Calculated properties

formula & symmetry & system & functional & remark & result \\
\hline
In$_{2}$GaPAs$_{2}$ & Imm2 & under biaxial strain of +1.5% in the (100) plane & vdW-DF-C09 & without LO-TO splitting & top optical phonon 310 cm-1 \\
ordered NbTi$_{3}$Si$_{3.5}$Ge$_{0.5}$ & Pmmm & pressurized to 4 GPa & optB88-vdW & - & volume 15.0 Å³/atom \\